Formula & Space group & Theory & Remark & Result \\
\hline
CuK$_5$O$_2$Se & P4/mmm & r²SCAN+rVV10 & - & m$_h$* (ab plane) 3.6 m₀; c-axis hole effective mass 19 m₀ \\
barium lutetium uranium oxide Ba$_2$LuUO$_6$ & Fm-3m & r²SCAN+U & - & mean net atomic charge of Ba from Bader analysis 1.59 e; mean net atomic charge of Lu from Bader analysis 2.18 e; mean net atomic charge of U from Bader analysis 2.76 e; mean net atomic charge of O from Bader analysis -1.35 e \\
intermetallic CrRh$_9$Pt$_2$ & P4/mmm & DFT-r2SCAN & - & Cr atomic magnetic moment μ(Cr) 2.54 Bohr magnetons; Pt atomic magnetic moment μ(Pt) -0.09 Bohr magnetons \\
potassium thallium indium chloride K$_2$TlInCl$_4$ & P2/m & r²SCAN+rVV10 & - & distance to the convex hull 53 meV/atom; E$_{coh}$ 3.17 eV atom⁻¹; crystal density 3.59 g/cc; formation energy E$_f$ calculated with spin–orbit coupling (SOC) -1.639 eV atom⁻¹ \\
potassium technetium oxide K$_3$TcO$_5$ & P3$_1$21 & DFT-r2SCAN & - & distance to the convex hull 0.0 meV/atom; E$_{coh}$ 4.37 eV atom⁻¹; crystal density 3.18 g/cc \\
Ag6BiF12 & P-1 & DFT-r2SCAN & - & electron effective mass along an axis tilted 24 degrees from [11−1] 8.8 m₀; electron effective mass along an axis tilted 3 degrees from [1−1−1] 10 m₀ \\
Y2IrTe & R3m & r²SCAN+rVV10 & - & N(E$_F$) with SOC 0.63 per eV per atom \\
C$_{10}$H$_{14}$MnN$_4$O$_8$ & P-1 & r²SCAN+rVV10 & - & mean Mn spin magnetic moment including the spin polarization it induces 5 Bohr magnetons \\
BaB$_2$TeO$_6$ & R-3 & DFT-r2SCAN & - & effective mass of conduction electrons within the a–b plane 0.63 m₀; electron mass parallel to the c-axis 1.4 m₀ \\
intermetallic Ca$_5$YMg$_4$ & Pmmm & DFT-r2SCAN & - & cell volume per atom 32.7 A^3/atom \\
Y5In3Al & P63/mcm & DFT-r2SCAN & metallic, and in good metals electrons carry most of the heat & bulk-to-shear modulus ratio 1.67; longitudinal sound velocity 4.37 km/s; v$_t$ 2.52 km/s; Debye sound velocity v$_D$ 2.80 km/s; Debye temperature 277 K; κ$_L$,min 0.58 W/m-K \\
magnesium iridium silicide MgIr$_2$Si & Cmcm & DFT-r2SCAN & - & mean Mg Bader volume 5.0 Å^3; mean Ir Bader volume 21.5 Å^3; mean Si Bader volume 9.1 Å^3 \\